Computed values

formula; space group; theory; result
Hf₁₀Si₇; P3̄1m, no. 162; r²SCAN; "real permittivity ε′ at 633 nm 3.0; Im(ε) at 633 nm 17"
LiGaSnSe₄; I4̄, no. 82; r²SCAN+rVV10 shifted to the HSE06 gap; "n(0) 2.51; ε_∞ 6.32; index of refraction n for 589 nm light 2.74; long-wavelength birefringence 0.022; birefringence Δn at 589 nm 0.051; optical absorption edge at 1 μm⁻¹ (direct transitions only) 2.65 eV"